DFT results

orthorhombic ZnY6S4 (Cmcm, #63) / DFT (r2SCAN) / unscreened Drude plasma frequency ħω_p: 2.60 eV / unscreened plasma energy (minimum over polarisation directions): 2.20 eV / lowest volume plasmon energy Ep: 15.04 eV / quasi-static Q_LSPR (−ε1/ε2) at 633 nm: 0.64 / solar energy absorption of an opaque layer: 45 % / visible light transmittance of a 10 nm film: 50 %
tetragonal Ag2ScCa (P4/mmm, #123) / DFT (r2SCAN) / mean Ca Bader volume: 15.2 Å³ / mean Sc Bader volume: 12.2 Å³ / mean Ag Bader volume: 31.0 Å³